| Formula | Symmetry | Case | Method | Remark | Result |
|---|---|---|---|---|---|
| amorphous Ga-Zn mixed oxide with a molar Ga-to-Zn ratio of 1:2 | - | Zn atom (bonded to 4 O; to 5 O without the defect; 3.81 Å from the defect) at an O vacancy holding two H (charge 0; as two H on metals; the missing O was bonded to 4 Zn; nearest metals Zn at 1.6 Å, Zn at 1.8 Å, Zn at 2.3 Å, Zn at 2.6 Å and Zn at 3.4 Å) | r2SCAN | such values missed their lab check; a learned potential made the glass | quadrupole coupling C_Q of ⁶⁷Zn 9.4 MHz; field-gradient asymmetry η 0.86 |
| amorphous InGaZnO4 (cooled at 3 K/ps) | - | O atom (neighbours Ga at 1.83 Å (which has 4 O), Zn at 1.97 Å (5 O), In at 2.15 Å (5 O)), defect-free, quenched sample 6 | r2SCAN | not checked against measurements; a learned potential made the glass | initial-state O 1s binding-energy shift (relative to its element's mean in the defect-free film) -0.29 eV |
| o-HfO₂ (Pca2_1) anion-codoped with N (1.56% of the anion sites) and F (1.56% of the anion sites) | - | stress-free, Hf32O62NF cell, lowest unconstrained path found for polarization reversal in 32 formula units | PBEsol | not checked against measurements | switching barrier 57.6 meV per formula unit |
| bare anatase TiO2(101) | - | C atom (in C9H21O3Ti; bonded to H, O and 2 C; C-O 1.41 Å, C-C 1.52 Å) of the adsorbed product of the step Ti(OiPr)4 → Ti(OiPr)3* + OiPr*, coverage 0.86 per nm² | r2SCAN ΔSCF on r2SCAN+rVV10 geometries | its lab check passed, but had no case like this; the product may have lower forms | core-level C 1s binding energy (from the vacuum level of the adsorbate-free surface, calibrated to one measured line) 292.53 eV |
| a shorted capacitor of polar (Pca21) Hf0.5Zr0.5O2 (001) between O-ended RuO2(100) electrodes | - | 8 cation planes thick, ordered alloy, rutile RuO2 strained to fit the film, abrupt single-domain model, polarization counted from cubic fluorite, with 1 O removed for each outermost cation at its top interface, polarized away from the top interface | r2SCAN+rVV10 | not checked against measurements; an electrode reconstructed; sensitive to spin; sensitive to spin in the reference capacitor; the reference film became distorted at an interface | shift of the top interface's electron barrier from the stoichiometric interface's -1.50 eV |
| an O vacancy with added 2 F near the interface of amorphous SiO2 on amorphous InGaZnO4 (model 2) | - | 2.3 Å into the amorphous InGaZnO4 from interface 1 | HSE06 | one site in one model; the defect moves or rebonds away from this site; an unsure charge correction; a lower structure may be missing; not checked against measurements | binding energy (positive if bound) relative to 2 separate atoms of interstitial F 7.0 Å into the amorphous InGaZnO4 (Fermi level at the VBM of amorphous InGaZnO4) 1.51 eV |
| hexagonal titanium diboride | No. 191 | Rh_{B}, rich limits set by the pure elements or spontaneous vacancies, ignoring other compounds | RPBE on r2SCAN geometries | not checked against measurements; may not be converged with the cell's size | solution energy (Ti-rich, Rh from bulk Rh) 4.06 eV; solution energy (B-rich, Rh from bulk Rh) 5.61 eV |
| hexagonal niobium disilicide | No. 180 | isolated 1.62 nm thick (101̄0) slab, 23 atomic layers, both faces Si-terminated and cut 0.66 Å above the next Si layer, 300 K, current along [1-210] | PBEsol on rescaled r2SCAN geometries | not checked against measurements | ballistic conductance per width (Fermi level shifted by -0.2 eV) 5.26 G₀/nm; ballistic conductance per width (Fermi level shifted by -0.1 eV) 4.68 G₀/nm; ballistic conductance per width (Fermi level shifted by +0.1 eV) 3.99 G₀/nm; ballistic conductance per width (Fermi level shifted by +0.2 eV) 4.60 G₀/nm |